Computed values

## PbCdS2 (R-3m), (10-10) surface, 6.9 Å film
SCAN results
electron affinity: 4.3 eV

## rhombohedral CdGa₄As₄Se(112̄0) (R3m), 8.2 Å slab
PBE+D3(BJ) results
electron affinity: 4.0 eV